{"compound": "SiO₂ on polar 4H-SiC surfaces", "system": "C dangling bond (backed by three Si) with added F (charge 0; 0.2 Å into the 4H-SiC from the interface at the C face (000-1) of 4H-SiC; nearest its centre are C at 0.7 Å, F at 0.7 Å and Si at 2.1 Å) in a stack", "method": "PBEsol on HSE06 geometries", "remark": "atoms' shifts narrowly missed their lab check; one small model of the interface", "initial-state C 1s binding energy shift due to the defect, for a single atom 3.5 Å from the defect centre [eV]": 0.02, "initial-state Si 2p binding energy shift due to the defect, for a single atom 3.6 Å from the defect centre [eV]": -0.19, "initial-state contribution to the defect-induced C 1s binding-energy shift ΔEB, averaged over 2 atoms at a distance of 3.6 Å from the defect center [eV]": 0.09}